Calculated properties

Within ωB97M-V//r²SCAN+rVV10, imidazole adsorbed on amorphous SiO2 with 4.1 OH per nm² (coverage 0.69 per nm², intact) (remark: the same calculation in r2SCAN+rVV10 missed its lab check; one small patch, and a learned potential made the glass; the surface is metastable, as it has a lower form) is found to have an adsorption energy (negative if bound) of -1.26 eV.
An O atom (neighbours Ga at 1.96 Å (which has 5 O), Ga at 2.07 Å (5 O), In at 2.21 Å (5 O), In at 2.22 Å (6 O); 3.74 Å from the defect) at interstitial H (charge -1; as H on metal; nearest metals Ga at 1.7 Å, Zn at 1.8 Å, Ga at 2.9 Å, Zn at 2.9 Å and Ga at 3.2 Å) in non-crystalline InGaZnO₄ was studied in r²SCAN ΔSCF (remark: not checked against measurements; a learned potential made the glass; usually not the lowest form at this charge; without the cell's charged background, about 0.2 eV higher per unit of positive charge), where its core-level O 1s binding-energy shift (relative to its element's mean in the defect-free film) equals -0.12 eV.